First-principles data

Crystal & System & Method & Remark & Average Br–Ag ICOHP of added Br bonded to 3 Ag [eV] & Mean Br-Ag bond order (ICOBI) for added Br bonded to 3 Ag \\
\hline
Br/Ag(111) with 13.9 Br atoms nm⁻² adsorbed on the originally clean surface & simulation cell with a 0.86 nm² cross-section parallel to the surface & r2SCAN+rVV10 & a rebuilt layer, which a real surface needn't reach; from a provisional projection & -1.21 & 0.24 \\